## Ga2 Hg1 S2 Se2 [P1], neutral V_S (site 2 of 2), pure-element reservoirs, 35-atom supercell
GGA-PBEsol results
formation energy: 2.0 eV

## Br6 Co1 Cs2 Sc1 [P-3m1], neutral V_Cs, pure-element reservoirs, 30-atom supercell
AM05 results
remark: doubtful: it includes the strain energy of another functional's geometry
formation energy: 2.7 eV

## Hf2 S3 Se3 V1 [P1], neutral S_Hf (next to 4 S and 2 Se), pure-element reservoirs, 36-atom supercell
HSE06+D3(BJ) results
remark: doubtful: it includes the strain energy of another functional's geometry
formation energy: 6.2 eV

## Al2 Cu1 Mo1 [Cmmm], neutral Al_Mo, pure-element reservoirs, 32-atom supercell
PET-MAD-S 1.6 (machine-learned potential) results
formation energy: 0.5 eV

## HfTi2SnS8 [P2/m], neutral S vacancy (next to 2 Sn and 1 Ti), 24-atom cell, from the pure elements
rev-vdW-DF2 results
formation energy: 1.3 eV

## Mg3Sc2Au2Zn [P-4m2], neutral Sc vacancy, 32-atom cell, from the pure elements
HSE06 hybrid DFT results
remark: doubtful: it includes the strain energy of another functional's geometry
formation energy: 0.9 eV

## Ca1 Pd3 Sb4 Sr2 [P-4m2], neutral V_Sb (site 3 of 3), pure-element reservoirs, 30-atom supercell
MACE-MPA-0 (machine-learned potential) results
formation energy: 1.6 eV

## Hf1 S4 Zr1 [C2/c], neutral V_Zr, pure-element reservoirs, 36-atom supercell
r²SCAN+D3(BJ)-ATM results
remark: doubtful: it includes the strain energy of another functional's geometry
formation energy: 9.2 eV